Simulation summary

| Compound | Space group | System | measured | Functional | Remark | Result |
|---|---|---|---|---|---|---|
| HfZrO4 | Pmmn | - | - | r2SCAN+D3(BJ) | - | volume 11.1 Å³/atom |
| low cristobalite (silica) | - | (100)-oriented surface, 7.6 Å film | SiO2 (phase not stated): mean surface energy 0.287 J/m² | Vashishta (force field) | - | surface energy 0.71 J/m2 |
| (110)-oriented Al2CoCu surface | P4/mmm | 4.0 Å film | - | RPBE | - | density of states within about 0.2 eV of the Fermi level 0.832 states/eV per atom |
| HfSSe | R3m | sheet, 1 layer | - | PBE0@PBE | doubtful | electron affinity 4.99 eV |
| tetragonal CrB | I41/amd | (110) surface, 4.1 Å film | - | PBEsol | doubtful | surface energy 3.34 J/m2 |
| (10-10)-oriented C6Ge5Si surface | P31m | 9.5 Å film | - | PBEsol | - | electron affinity 4.23 eV |
| (110)-oriented CsCl-type LiPd surface | - | 8.3 Å film | - | PBE | - | density of states within about 0.2 eV of the Fermi level 0.395 states/eV per atom |
| wurtzite aluminum antimonide | P6_3mc | - | AlSb (phase not stated): band gap 1.6 eV (indirect, conduction minimum at X) | LAK | - | calculated band gap 1.55 eV |
| (001)-oriented Fe2Ni3 surface | Immm | 12.7 Å film | - | PBE | - | mean distance to the nearest neighbour 2.468 Å; distance between the film's outermost nuclei 11.27 Å; shortest distance between two atoms 2.454 Å |
| C6MoSi2Ti3 | C2 | - | - | PET-OMAD-S (machine-learned potential) | - | shear modulus (Hill average) 61.13 GPa; Young's modulus (Hill average) 165.4 GPa; Poisson's ratio (Hill average) 0.353; longitudinal speed of sound in a polycrystal 7.962 km/s; transverse speed of sound in a polycrystal 3.799 km/s; elastic Debye temperature 555.4 K |
| (11-20)-oriented FeNi surface | R-3m | 8.8 Å film | - | PBE | - | surface energy 2.22 J/m2 |
| Li3Bi (lithium bismuthide) | P6_3/mmc | neutral lithium-site vacancy (VLi) (11-fold site), 24-atom cell, Li-rich | - | r2SCAN | doubtful: it includes the strain energy of another functional's geometry | formation energy 1.53 eV |